According to PET-OMat-S+D3(BJ) (machine-learned potential), a neutral P_Ga center in Ga3AlP4 (P-43m) (32-atom cell, chemical potentials of the pure elements) has a defect formation energy of 2.5 eV.
At the DFT (PBE) level, Al substituting for Ge in a sheet of GeSe (25% Al) (remark: doubtful) shows a total spin moment per cell of 0.250 μ_B and a largest on-site spin moment of 0.055 μ_B.
At the DFT (PBEsol) level, a neutral Va_In center in AlInSc2N4 (P2/m) (32-atom cell, chemical potentials of the pure elements) (remark: doubtful) shows a defect formation energy of 4.6 eV.
According to SevenNet-0+D3(BJ) (machine-learned potential), an ultrathin sheet of Al2MgH8 (P-3m1) (thickness of 3 layers) has an energy of cleavage of 0.4 J m-2.